Simulation summary

[DFT (PBEsol)] tetragonal Cd1 P2 [I4122, No. 98]: ΔEf = -0.1 eV per atom
[DFT (PBEsol)] Sc3HfAl2C2 [P3m1]: ΔEf = -0.5 eV per atom
[vdW-DF2] monoclinic S5 Se3 V4 [Cm, No. 8] (remark: doubtful: it includes the strain energy of another functional's geometry): ΔEf = -1.0 eV per atom
[HSE06 hybrid DFT] La3RuSb [Pm-3m]: ΔEf = -0.7 eV per atom
[DFT-LDA] rhombohedral Al1 As1 In1 Sb1 [R3m, No. 160] (remark: doubtful: it includes the strain energy of another functional's geometry): ΔEf = -0.2 eV per atom
[DFT-LDA] tetragonal S4 Te1 Zn5 [I-4, No. 82]: ΔEf = -0.8 eV per atom
[r2SCAN+D3(BJ)] YSc2Ga2N5 [R-3m]: ΔEf = -1.3 eV per atom
[rSCAN] trigonal Ge2 Sr1 Te3 [P-3m1, No. 164]: ΔEf = -0.6 eV per atom
[PET-OMat-S+D3(BJ) (machine-learned potential)] Li2AcBSe4 [I-42m]: ΔEf = -1.2 eV per atom
[r2SCAN+D4] Ga4AlAs5 [I-4] (remark: doubtful: it includes the strain energy of another functional's geometry): ΔEf = -0.5 eV per atom
[DFT-LDA] cubic Ba2 O6 Sb1 [Fm-3m, No. 225] (remark: doubtful: it includes the strain energy of another functional's geometry): ΔEf = -1.8 eV per atom
[revTPSS] cubic Cd1 H6 Ir1 Na1 [F-43m, No. 216]: ΔEf = -0.1 eV per atom
[BEEF-vdW] orthorhombic Br1 Cl1 Cs2 I4 Pb2 [Amm2, No. 38]: ΔEf = -1.4 eV per atom
[PBEsol+D3(BJ)] Ga3B2NP4 [R3m] (remark: doubtful: it includes the strain energy of another functional's geometry): ΔEf = -0.2 eV per atom
[PET-MAD-S 1.6+D3(BJ) (machine-learned potential)] hexagonal Ca1 Li1 P1 [P-62m, No. 189]: ΔEf = -1.2 eV per atom
[HSE06 hybrid DFT] triclinic As1 Cd1 Ge2 P3 Zn1 [P1, No. 1] (remark: doubtful: it includes the strain energy of another functional's geometry): ΔEf = -0.2 eV per atom